Computed values

When a neutral Pt-on-Mo antisite (site 3 of 3) in Mo5RuPtAl (space group Pmm2) (32-atom cell, from the pure elements) is calculated with PBEsol, the E_form is 0.8 eV.
We ran r2SCAN+rVV10 on an Au atom occupying a Pd lattice site (Au_{Pd}) in Ga5 Pd1 (space group I4/mcm) (1 in 4) (remark: doubtful) and found that its density of electronic states g(E) within roughly 0.4 eV on either side of the Fermi level is 0.210 states/eV per atom.
When a neutral Th vacancy (V_{Th}) in K2 Se4 Sn1 Th1 (space group P2/m) (32-atom cell) is calculated with r2SCAN, the average outward relaxation of the first-neighbor shell around the defect is 0.275 angstrom and the max. displacement of host atoms is 0.582 angstrom.
We ran PBEsol on O6 Pb1 Ra1 Te1 (space group P312) and found that its C33 is 88.89 GPa, its C44 is 30.72 GPa, its Voigt-Reuss-Hill Poisson ratio ν_VRH is 0.322, its longitudinal acoustic velocity (polycrystalline average) is 4.149 km s⁻¹, its vt (polycrystal) is 2.127 km s⁻¹ and its Debye temperature (elastic) is 274.9 K.
When a Ba atom occupying a Cs lattice site (Ba_{Cs}) (next to 1 Bi, 4 Cs, 3 Rb and 3 Sb) in Bi1 Cs4 Rb2 Sb1 (space group P-6m2) (1 in 16) is calculated with HSE06, the theoretical max. energy gap near EF is 0.289 eV and the theoretical HOMO-LUMO energy gap ΔEHL is 0.000 eV.
We ran rev-vdW-DF2 on the (11-20) surface of RhPd (space group P3m1) (5.4 Å film) (remark: doubtful: it includes the strain energy of another functional's geometry) and found that its E_surf is 2.4 J m-2.
We ran v2-sregTM on a Ga atom occupying a Ge lattice site (Ga_{Ge}) in orthorhombic copper germanium selenide (1 in 5) and found that its density of electronic states g(E) within roughly 0.4 eV on either side of the Fermi level is 0.251 states/eV per atom.
When Po1 Zr1(10-10) (space group P6₃/mmc) (16.3 Å film) is calculated with HSE06, the density of electronic states g(E) within roughly 0.2 eV on either side of the Fermi level is 0.482 states/eV per atom.
We ran WC on an Au atom occupying a Pd lattice site (Au_{Pd}) (12-fold site) in P1 Pd3 Sr1 (space group C2/m) (1 in 18) (remark: doubtful: it includes the strain energy of another functional's geometry) and found that its ΔE_sub is 0.5 eV.
We ran HSE06 on Ag1 Mg1 Sr2 (space group P4/mmm) (remark: doubtful: it includes the strain energy of another functional's geometry) and found that its formation enthalpy is -0.1 eV/atom.
We ran r2SCAN on Au3 Cu2 In1 (space group Cmmm) and found that its volume per atom is 16 Å^3/atom.
We ran r2SCAN+D3(BJ) on a neutral Te antisite on the I site (Te_{I}) in Br1 Ga2 I1 Te2 (space group Cm) (36-atom cell) and found that its net spin magnetic moment per cell is 1 μ_B and its largest on-site spin moment is 0.407 μ_B.
When a neutral Al antisite on the Mg site (Al_{Mg}) (6-fold site) in Al3 Ga1 Mg2 O8 (space group R3m) (56-atom cell, from the pure elements) is calculated with r2SCAN, the E_form is 1.1 eV.
When a neutral Ta vacancy (17-fold site) in Ta5Si3N (space group P63/mcm) (36-atom cell) is calculated with r2SCAN+SOC, the density of electronic states g(E) within roughly 0.4 eV on either side of the Fermi level is 0.392 states/eV per atom.
We ran HSE06 on Ag1 Al1 Co1 Ti1(110) (space group P4mm) (12.1 Å film) and found that its density of electronic states g(E) within roughly 0.2 eV on either side of the Fermi level is 0.487 states/eV per atom.
We ran PBEsol on As1 Pd2 Te1(010) (space group P2₁/c) (16.1 Å film) and found that its work function Φ is 4.9 eV.